DFT results

We ran r2SCAN on HfO2 (polar orthorhombic Pca2₁) doped with Al on 12.5% of the cation sublattice and charge-balanced by vacancies on 3.12% of O sites (stress-free, one Hf28Al4O62 SQS, monodomain, 1 = long axis, 3 = polarization direction with fluorite as the nonpolar reference) (remark: not checked against measurements; a more distorted form of the stress-free polar phase is lower) and found that its elastic constant C11 is 248 GPa, its elastic constant C22 is 372 GPa, its elastic constant C33 is 339 GPa, its elastic constant C23 is 122 GPa, its elastic constant C13 is 52 GPa and its elastic constant C12 is 111 GPa.
When wz-GaN with a cation-site La concentration of 41.7% (fully relaxed, single Ga28La20N48 SQS, single domain) is calculated with LDA (remark: not checked against measurements), the elastic constant C11 is 131 GPa, the elastic constant C12 is 87 GPa, the elastic constant C13 is 94 GPa, the elastic constant C33 is 176 GPa and the elastic constant C44 is 28 GPa.
When polar orthorhombic (Pca21) Hf0.5Zr0.5O2 with Ti on 6.25% of the cation sites ((001) film at +3% biaxial strain, one quasi-random Hf15Zr15Ti2O64 cell, single domain, axis 1 the long one and 3 along the polarization as counted from fluorite) is calculated with r2SCAN+rVV10 (remark: not checked against measurements), the elastic constant C11 is 106 GPa, the elastic constant C22 is 338 GPa, the elastic constant C33 is 330 GPa, the elastic constant C23 is 98 GPa, the elastic constant C13 is 24 GPa and the elastic constant C12 is 10 GPa.
We ran r2SCAN on wurtzite GaN with Li on 2.08% of the cation sites and Si on 4.17% of the cation sites (stress-free, one quasi-random Ga45Si2LiN48 cell, single domain) (remark: not checked against measurements) and found that its elastic constant C11 is 357 GPa, its elastic constant C12 is 129 GPa, its elastic constant C13 is 93 GPa, its elastic constant C33 is 392 GPa and its elastic constant C44 is 97 GPa.
We ran PBEsol on polar orthorhombic (Pca21) Hf0.5Zr0.5O2 with Lu on 12.5% of the cation sites and Nb on 12.5% of the cation sites (stress-free, one quasi-random Hf12Zr12Lu4Nb4O64 cell, single domain, axis 1 the long one and 3 along the polarization as counted from fluorite) (remark: not checked against measurements) and found that its elastic constant C11 is 344 GPa, its elastic constant C22 is 367 GPa, its elastic constant C33 is 356 GPa, its elastic constant C23 is 121 GPa, its elastic constant C13 is 103 GPa and its elastic constant C12 is 134 GPa.
When wurtzite AlN with O on 6.25% of the anion sites and compensating vacancies on 2.08% of the cation sites ((0001) film at -3% biaxial strain, Al47N45O3 cell, single domain) is calculated with r2SCAN+rVV10 (remark: not checked against measurements), the elastic constant C11 is 446 GPa, the elastic constant C12 is 180 GPa, the elastic constant C13 is 109 GPa, the elastic constant C33 is 452 GPa and the elastic constant C44 is 104 GPa.
When Hf0.5Zr0.5O2 (polar orthorhombic Pca2₁) doped with Gd on 6.25% of the cation sublattice and charge-balanced by vacancies on 1.56% of O sites (biaxially strained (-1%) (111) film, one Hf15Zr15Gd2O63 special quasi-random supercell, monodomain state, direction 1 the long axis and direction 3 the polar axis, with P measured from fluorite) is calculated with r2SCAN+rVV10 (remark: not checked against measurements), the elastic constant C11 is 394 GPa, the elastic constant C22 is 388 GPa, the elastic constant C33 is 379 GPa, the elastic constant C23 is 130 GPa, the elastic constant C13 is 127 GPa and the elastic constant C12 is 162 GPa.
We ran r2SCAN+rVV10 on polar orthorhombic (Pca21) Hf0.5Zr0.5O2 with Fe on 6.25% of the cation sites and compensating vacancies on 1.56% of the O sites (stress-free, one quasi-random Hf15Zr15Fe2O63 cell, single domain, axis 1 the long one and 3 along the polarization as counted from fluorite) (remark: not checked against measurements) and found that its elastic constant C11 is 333 GPa, its elastic constant C22 is 377 GPa, its elastic constant C33 is 378 GPa, its elastic constant C23 is 119 GPa, its elastic constant C13 is 92 GPa and its elastic constant C12 is 124 GPa.
When GaN in the wurtzite structure with 4.17% of its cations and 4.17% of its nitrogen atoms removed to form compensating vacancies (monodomain state, Ga46N46 cell at its equilibrium lattice parameters) is calculated with HSE06, the elastic constant C11 is 315 GPa, the elastic constant C12 is 114 GPa, the elastic constant C13 is 84 GPa, the elastic constant C33 is 329 GPa and the elastic constant C44 is 80 GPa.
When Hf0.5Zr0.5O2 (polar orthorhombic Pca2₁) doped with Ba on 6.25% of the cation sublattice and charge-balanced by vacancies on 3.12% of O sites (biaxially strained (+2%) (111) film, one Hf15Zr15Ba2O62 special quasi-random supercell, monodomain state, direction 1 the long axis and direction 3 the polar axis, with P measured from fluorite) is calculated with r2SCAN (remark: not checked against measurements; the polar phase is strongly distorted), the elastic constant C11 is 194 GPa, the elastic constant C22 is 301 GPa, the elastic constant C33 is 325 GPa, the elastic constant C23 is 76 GPa, the elastic constant C13 is 38 GPa and the elastic constant C12 is 42 GPa.
When ZrO2 (polar orthorhombic Pca2₁) doped with Al on 6.25% of the cation sublattice and charge-balanced by vacancies on 1.56% of O sites (biaxially strained (+1%) (111) film, one Zr30Al2O63 special quasi-random supercell, monodomain state, direction 1 the long axis and direction 3 the polar axis, with P measured from fluorite) is calculated with r2SCAN (remark: not checked against measurements), the elastic constant C11 is 264 GPa, the elastic constant C22 is 359 GPa, the elastic constant C33 is 379 GPa, the elastic constant C23 is 125 GPa, the elastic constant C13 is 79 GPa and the elastic constant C12 is 97 GPa.
When Hf0.5Zr0.5O2 (polar orthorhombic Pca2₁) doped with Ba on 3.12% of the cation sublattice and charge-balanced by vacancies on 1.56% of O sites (biaxially strained (+1%) (111) film, one Zr16Hf15BaO63 special quasi-random supercell, monodomain state, direction 1 the long axis and direction 3 the polar axis, with P measured from fluorite) is calculated with PBEsol (remark: not checked against measurements), the elastic constant C11 is 329 GPa, the elastic constant C22 is 346 GPa, the elastic constant C33 is 349 GPa, the elastic constant C23 is 113 GPa, the elastic constant C13 is 98 GPa and the elastic constant C12 is 122 GPa.